According to r²SCAN on r²SCAN+rVV10 geometries, the reaction Ga-O + H2 → Ga-H + H-O of one molecule with one Ga-O bond in non-crystalline Ga2O3 (lowest found in a search over such bonds) (remark: the same calculation in r2SCAN+rVV10 missed its lab check on reaction energies; a learned potential made the glass; the search is unsure in glasses with a metal; reducing the cations instead may be far more favourable; the attacked bond doesn't fully break) has a Δ_rE relative to the infinitely separated molecule and glass, negative if exoergic of -0.52 eV.